- α-cristobalite SiO2(101) with 4.9 single silanols per nm², band of the O-H stretch of weakly hydrogen-bonded OH bonded to Si (the higher in wavenumber of 2 such; 2 modes per cell) at the reacting site before the step O-H* + Ru(EtCp)(dmpd) → O-Ru(EtCp)* + Hdmpd (dmpd = 2,4-dimethylpentadienyl), 1.6 nm² cell: GGA-PBEsol mean length of the bonds involved in the stretch 0.979 Å